transition-state theory on r2SCAN+rVV10 gives the reaction MoO2(acac)2 → C10H13MoO6* + H* (by C-H scission, on the surface's metal atoms; MoO2(acac)2 = bis(acetylacetonato)dioxomolybdenum) at a full inhibitor layer of butanethiol (bound by BuSH → C4H9S* + ½ H2; 5.6 per nm²) on bare TiN(100) (1.78 nm² cell, gas at 10 Pa) (remark: not checked against measurements; from a constrained structure, not a true saddle; its electronic state is in doubt; the reference layer relaxed to a lower form; with estimated vibrations) an Arrhenius activation energy referenced to the adsorbed state at 250 °C of 3.93 eV, a log₁₀ of the Arrhenius prefactor for the surface reaction starting from the adsorbed state, in s⁻¹, at 250 °C of 9.0 and a log10(k/s⁻¹) from the adsorbed state at 250 °C of -28.8. transition-state theory on HSE06-D3(BJ)//r2SCAN+rVV10 gives GaCl3 adsorbed on a full inhibitor layer of (dimethylamino)trimethylsilane (bound by SiMe3(NMe2) + H* → SiC3H9* + C2H7N; 2.8 per nm²), less one molecule per cell, on OH-terminated amorphous SiO2 (4.1 OH nm⁻²) (surface cell area 1.45 nm², p = 10 Pa) (remark: not checked against measurements; one patch of a glass that a learned potential made; the slab has a lower form; with estimated vibrations) a log10 of the equilibrium site occupancy (fraction of sites) by the intact molecule at 250 °C, neglecting reactions of -2.7. transition-state theory on r2SCAN+rVV10 gives the reaction [C4H9S]* + HfCpCl3 → Cl* + [C4H9S]Hf(C5H5)Cl2 (HfCpCl3 = trichloro(cyclopentadienyl)hafnium) at a full inhibitor layer of butanethiol (bound by BuSH + OH* → C4H9S* + H2O; 3.3 per nm²) on OH-terminated amorphous HfO2 (6.7 OH nm⁻²) (surface cell area 1.19 nm², p = 10 Pa) (remark: not checked against measurements; in the adsorbed product the ligand only bridges to the surface; one patch of a glass that a learned potential made; with estimated vibrations) an activation energy from the local Arrhenius slope for gaseous product desorption at 250 °C of 0.74 eV, a log10 of the frequency factor for desorption of the gaseous product in s⁻¹ at 250 °C of 19.9 and a lg(k_des/s⁻¹) for gaseous product desorption, T = 250 °C of 12.8. transition-state theory on optB88-vdW//r2SCAN+rVV10 predicts that the reaction HfI4 → HfI4* (between the inhibitors) at a full inhibitor layer of 3-hexyne (bound by hexyne → C6H9* + ½ H2; 3.2 per nm²), less one molecule per cell, on Ru(0001) (clean surface) (surface cell area 1.57 nm², p = 10 Pa) (remark: not checked against measurements; from a constrained structure, not a true saddle; the inhibitors move aside, over an unknown barrier; the top may be a constrained point on the way into the layer; with estimated vibrations) has an Arrhenius activation energy referenced to the adsorbed state at 250 °C of 0.46 eV.